- TaNb3As2Bi2 (Cm, no. 8), -4.5% biaxial strain in the (010) plane, other dimensions held: revPBE calculated bandgap 0.00 eV
- cinnabar-type cadmium telluride, on the lattice of HgTe: PBE elastic tensor component C44 15.68 GPa, polycrystalline longitudinal sound velocity 2.961 km/s, polycrystalline transverse sound velocity 1.587 km/s, Debye temperature (elastic) 163.2 K; vs measured: unstrained CdTe (sphalerite, F-43m): Debye temperature = 163 K (0 K); unstrained CdTe (zincblende, F-43m): longitudinal speed of sound = 3.4 km/s (300 K), transverse speed of sound = 1.7 km/s (300 K)
- Pb2ZrTiO6 (PZT 50/50) (Pmm2, no. 25), +1% biaxial strain in the (010) plane: PBEsol longest Zr bond length in the first coordination shell 2.338 Å, out-of-plane strain normal to (010) -0.688 %
- KScSn2O6 (Amm2, no. 38): MACE-MPA-0 (machine-learned potential) volume 13.9 A^3/atom
- LiAgP2S6 (C2, no. 5), -1.5% biaxial strain in the (010) plane: GLLB-SC CBM effective mass 2.12 m0
- Sr3PbF8 (Pm-3m, no. 221), on the lattice of Ca3PbF8: rSCAN calculated lowest direct band-gap energy E_dir 6.103 eV
- ordered Sn0.25Ge0.75S (Pm, no. 6): rSCAN CBM effective mass 0.25 m0
- Al2SeS, sheet, +3% biaxial strain in its plane: HSE06 IP 6.43 eV
- Li2TaNbO6 (R-3, no. 148), +2.4% biaxial strain in the (0001) plane: PBEsol elastic strain energy 8.268 meV per atom, average in-plane normal stress (+ tensile, − compressive) 5.487 GPa
- CdMgSSe (Pmm2): PBEsol volume 25.2 A^3/atom
- Ir4GeSi (R-3m): PBE volume 15.6 A^3/atom
- CrMnV2O8 (C2/m, no. 12), +1% biaxial strain in the (001) plane: SCAN calculated bandgap 0.19 eV
- Fe8Co7Ni (P4/mmm, no. 123): MEAM (force field) volume 11.7 A^3/atom
- FePtNi6 (Pmm2): MACE-MPA-0 (machine-learned potential) bulk modulus 206 GPa
- Pb5C3Ge2 (P3m1, no. 156): PBEsol volume 22.7 A^3/atom
- TaTi2C2Si (P-6m2, no. 187), +1.6% uniaxial strain along [11-20]: r2SCAN cell length c 17.57 Å, crystal density 7.360 g/cm3, mean NN distance 2.226 Å, distance from silicon to the closest atom in its first coordination shell 2.652 Å, longest Si bond length in the first coordination shell 2.699 Å, mean ε_trans -0.442 %
- TiOCl2 (titanyl chloride) (P4/mmm, no. 123): LDA calculated bandgap 1.10 eV
- HP3-silicon disulfide, -1.5% uniaxial strain along [100]: SevenNet-l3i5 (machine-learned potential) lowest zone-center optical phonon frequency (negative if imaginary) 102.9 1/cm
- Sr2ZrPbO6 (P4/mmm, no. 123): r2SCAN enthalpy of formation -2.69 eV/atom
- SnYSbTe4, 2D sheet, on the lattice of SnBiSbTe4: revTPSS (remark: doubtful) IP 5.96 eV
- Y2ScAlO6 (P-6m2, no. 187), at 6 GPa: PBEsol (V − V0)/V0 -3.216 %
- K2BiSbO6 (R3): PBE0@PBE calculated bandgap 3.56 eV
- FeCoPt2 (Pmmm): PBEsol total magnetic moment per atom 1.37 μ_B/atom
- IrSe2 (iridium diselenide) (P-3m1, no. 164): MACE-MPA-0 (machine-learned potential) (remark: doubtful: it includes the strain energy of another functional's geometry) enthalpy of formation -0.26 eV/atom